ordered Mg0.5Cd0.5Se0.25S0.75 (Pmm2); r2SCAN; ΔHf -1.15 eV/atom
GaRh2Mg (Fm-3m); rMS-RPBEl; average volume per atom 14.0 A^3/atom